Task: estimate the optB86b-vdW on r2SCAN geometries result for Y impurity in Ir (iridium) [#225] (remark: the same calculation in r2SCAN missed its lab check on differences between solutes).
Answer: equilibrium activation energy for diffusion by the vacancy mechanism, relative to its most stable site 3.78 eV

Q: What does RPBE on r2SCAN geometries give for La impurity in Nb (niobium) [#229] (remark: the same calculation in r2SCAN missed its lab check on differences between solutes)?
A: The equilibrium activation energy for diffusion by the vacancy mechanism, relative to its most stable site is 2.71 eV.

Q: What does RPBE on r2SCAN geometries give for Si impurity in Ag (silver) [#225] (remark: the same calculation in r2SCAN missed its lab check on differences between solutes)?
A: The equilibrium activation energy for diffusion by the vacancy mechanism, relative to its most stable site is 0.92 eV.

Task: estimate the r²SCAN result for Os impurity in Ta (tantalum) [#229] (remark: this method missed its lab check on differences between solutes).
Answer: equilibrium activation energy for diffusion by the vacancy mechanism, relative to its most stable site 5.20 eV

Task: estimate the RPBE on r2SCAN geometries result for In impurity in Re (rhenium) [#194] (remark: the same calculation in r2SCAN missed its lab check on differences between solutes).
Answer: equilibrium activation energy for diffusion by the vacancy mechanism, relative to its most stable site 4.46 eV

Task: estimate the PBEsol on r2SCAN geometries result for Pd impurity in Hf (hafnium) [#194] (remark: the same calculation in r2SCAN missed its lab check on differences between solutes).
Answer: equilibrium activation energy for diffusion by the vacancy mechanism, relative to its most stable site 3.06 eV

Q: What does r²SCAN give for Bi impurity in Cu (copper) [#225] (remark: this method missed its lab check on differences between solutes)?
A: The equilibrium activation energy for diffusion by the vacancy mechanism, relative to its most stable site is 1.45 eV.

Q: What does r²SCAN give for dissolved Cd in W [Pm-3n] (remark: this method missed its lab check on differences between solutes)?
A: The equilibrium activation energy for diffusion by the vacancy mechanism, relative to its most stable site is 6.37 eV.

Task: estimate the RPBE on r2SCAN geometries result for dissolved In in Os [P63/mmc] (remark: the same calculation in r2SCAN missed its lab check on differences between solutes).
Answer: equilibrium activation energy for diffusion by the vacancy mechanism, relative to its most stable site 5.42 eV

Q: What does optB86b-vdW on r2SCAN geometries give for Fe impurity in Au (gold) [#225] (remark: the same calculation in r2SCAN missed its lab check on differences between solutes)?
A: The equilibrium activation energy for diffusion by the vacancy mechanism, relative to its most stable site is 1.44 eV.

Q: What does RPBE on r2SCAN geometries give for dissolved Li in Al [Fm-3m] (remark: the same calculation in r2SCAN missed its lab check on differences between solutes)?
A: The equilibrium activation energy for diffusion by the vacancy mechanism, relative to its most stable site is 1.23 eV.